{"formula": "methyl-functionalized amorphous SiO2 (model of SiOCH) with 2.8 Si-CH3/nm² and 1.4 OH/nm²", "case": "reaction O-H* + Ru(acac)2(CO)2 → O-Ru(acac)(CO)2* + Hacac (Ru(acac)2(CO)2 = bis(acetylacetonato)dicarbonylruthenium) at a full inhibitor layer of (dimethylamino)trimethylsilane (bound by SiMe3(NMe2) + H* → SiC3H9* + C2H7N; 0.7 per nm²), in-plane cell area 1.45 nm², pressure of the gas 10 Pa", "xc": "transition-state theory on ωB97M-V//r²SCAN+rVV10", "remark": "not checked against measurements; from a constrained structure, not a true saddle; one patch of a glass that a learned potential made; the slab may have a lower form; the top may be a constrained point on the way into the layer; with estimated vibrations", "Arrhenius activation energy of the reaction from the adsorbed state at 250 °C [eV]": 2.06, "log10 k_fwd (k_fwd in s⁻¹, adsorbed reactant) at 250 °C": -8.2, "log10 k_r (reverse reaction, k_r in s⁻¹) at 250 °C": 4.7, "log10 γ (γ = reaction probability per collision) at 250 °C": -17.9}